Simulation summary

DFT-PBE run on GeSi₂ (space group P3m1), arsenic-on-silicon substitution (As_Si) (next to 3 Ge and 1 Si), 1 in every 16 substituted (remark: doubtful) finished: net spin moment of the cell = 0.000 μB, largest spin moment on one atom = 0.000 μB
DFT (LDA) run on MgTiB₄ (space group P6/mmm), carbon-on-boron substitution (C_B), dopant: C, 25% finished: density of states within about 0.4 eV of the Fermi level = 0.246 states/eV per atom